Computed values

Task: estimate the ωB97X-D3(BJ) result for gaseous AsMe2(OtBu)⁺ (doublet, cation of: (tert-butoxy)dimethylarsine).
Answer: center-to-ligand d$_{min}$(As–C) 1.910 Å, maximum As–C distance (central atom to ligand) 1.925 Å, arsenic–oxygen distance 1.708 Å, angle subtended at As by two C atoms 110 degrees, C-As-O bond angle (min.) 102 degrees and max. bond angle C-As-O 113 degrees